Q: What does DFT-r2SCAN give for C diffusion along the Σ5(210)[001] STGB in fcc Ag (remark: this method missed its lab check)?
A: The energy change on segregation from the lowest-energy site in bulk Ag (negative if energetically favourable) is -0.34 eV.